DFT results

| Crystal | System | Functional | Remark | Result |
|---|---|---|---|---|
| MoF(a) → Mo(a) + F(a) dissociation step on the Mo(111) facet | - | RPBE//rev-vdW-DF2 | - | ETS − EIS, with the adsorbed reactant as initial state 0.42 eV |
| reaction Ru(acac)2(CO)2* → Ru(CH3C(O)CHC(CH2)O)(acac)(CO)2* + H* on Ru(0001) precovered with 1.9 acac per nm² | 1.59 nm² cell, acac: acetylacetonate | optB88-vdW//rev-vdW-DF2 | the same calculation in rev-vdW-DF2 missed its lab check on clean surfaces' barriers | ETS − EIS, with the adsorbed reactant as initial state 0.28 eV; ΔΔE_TS (covered − clean, each vs. gas phase) 0.61 eV |